Calculated properties

## Fe<sub>6</sub>Co (space group R-3), (11-20) slab, d<sub>slab</sub> = 15.7 Å
DFT-LDA results
remark: doubtful: it includes the strain energy of another functional's geometry
E<sub>surf</sub>: 3.67 J/m²

## zirconium disilicide (ZrSi<sub>2</sub>) (space group P2<sub>1</sub>/m)
r2SCAN+SOC results
DOS within ~0.4 eV of E<sub>F</sub>: 0.268 states/eV per atom

## In<sub>4</sub>Sn (space group P4/nbm), (001) slab, d<sub>slab</sub> = 13.1 Å
PET-OMAD-S (machine-learned potential) results
E<sub>surf</sub>: 0.48 J/m²

## YScCu2O2Se2 (space group P4mm)
r2SCAN meta-GGA results
lattice constant a: 3.781 Å
cell length c: 8.740 Å
ρ<sub>calc</sub>: 5.992 g/cc
mean nearest-neighbour distance: 2.315 Å
mean separation ⟨d⟩ between selenium and its 4 closest neighbors: 2.503 Å

## MnRhTe, (110)-oriented film, about 11 Å thick, orientation given in the ordered crystal's axes, with cadmium in place of the outermost manganese
vdW-DF2 results
total magnetic moment per atom: 0.74 Bohr magnetons per atom

## CrPd<sub>4</sub> (space group I4/m)
HSEsol results
remark: not the ground state
theoretical E<sub>g</sub>: 0.00 eV

## Pd<sub>2</sub>CuIn<sub>4</sub> (space group R-3m), Vac<sub>In</sub><sup>0</sup> center (6-fold site), supercell of 28 atoms
r2SCAN meta-GGA results
DOS within ~0.4 eV of E<sub>F</sub>: 0.436 states/eV per atom

## Pt<sub>8</sub>Te (space group I4/mmm)
PET-OMat-S (machine-learned potential) results
V/N: 16.3 Å³ per atom

## Ti4Ag3Au3 (space group Cmmm)
r2SCAN meta-GGA results
DOS within ~0.4 eV of E<sub>F</sub>: 0.662 states/eV per atom
spin polarisation in the vicinity of the Fermi level: 25.42 %
highest spin moment of any atom: 0.742 Bohr magnetons

## Cr (space group Im-3m), Cu substituting for Cr, 1 in 32
DFT-LDA results
DOS within ~0.4 eV of E<sub>F</sub>: 0.816 states/eV per atom

## Ti4NbAl5 (space group Cm), neutral Ti vacancy (next to 9 Al and 3 Ti), 30-atom cell, from the pure elements
DFT (PBEsol) results
E<sub>form</sub>: 2.01 eV

## SrNi<sub>2</sub>P<sub>2</sub> (space group I4/mmm), (100) slab, d<sub>slab</sub> = 3.9 Å
r2SCAN meta-GGA results
mean nearest-neighbour distance: 2.301 Å
geometric slab thickness excluding atomic radii: 2.847 Å
shortest nearest-neighbor distance: 2.141 Å

## MgLaPd2Al (space group P4/nmm)
r2SCAN meta-GGA results
DOS within ~0.2 eV of E<sub>F</sub>: 0.593 states/eV per atom

## ordered Cd<sub>0.75</sub>Zn<sub>0.25</sub>S<sub>0.75</sub>Te<sub>0.25</sub> (space group R3m), Cl<sub>Te</sub> center, 1-in-4 replacement
HSE06 hybrid DFT results
theoretical widest band gap in the vicinity of the Fermi level: 1.576 eV
theoretical E<sub>gap</sub> (HOMO-LUMO): 0.000 eV

## Cs<sub>3</sub>H<sub>2</sub>F (space group Immm)
DFT (PBEsol) results
V/N: 28.8 Å³ per atom

## Pd<sub>6</sub>CuSn<sub>2</sub> (space group P4<sub>2</sub>/mnm), Ni<sub>Pd</sub> center (13-fold site), 1-in-24 replacement
DFT (PBEsol) results
DOS within ~0.4 eV of E<sub>F</sub>: 0.418 states/eV per atom